Computed values

HSE06 on r2SCAN geometries run on amorphous InGaZnO4, O atom (bonded to 2 In, 1 Ga and 1 Zn at 1.89 to 2.29 Å), defect-free, quenched sample 7 (remark: such values missed their lab check; a learned potential made the glass) finished: C_Q(¹⁷O) = 2.98 MHz